Computed values

With rev-vdW-DF2, we obtain for the band of the antisymmetric C-H stretch of CH3 bonded to Si (6 modes per cell) at the reacting site after the step SiMe3(NMe2) → SiMe3* + NMe2* on fully dehydroxylated α-quartz SiO2(0001) (siloxane-terminated) (in-plane cell area of 1.4 nm²) (remark: not checked against measurements; the product may have lower forms) an infrared intensity (per cell, field normal to the surface) of 18 km/mol.